* 12.5 cat.% La + 6.25 cat.% Ge co-doped tetragonal HfO$_{2}$ (P42/nmc) with compensating O vacancies on 3.12% of O sites, no applied stress, one SQS realization with cell contents Hf$_{26}$La$_{4}$Ge$_{2}$O$_{62}$: HSE06 on r2SCAN+rVV10 geometries (remark: not checked against measurements; the polar phase is strongly distorted; the tetragonal cell is distorted, and is tetragonal only on average) highest occupied level relative to that of the polar Pca2_1 phase, aligned at the anions -0.11 eV, ΔE$_{CBM}$ vs polar Pca21 phase (anion alignment) 0.18 eV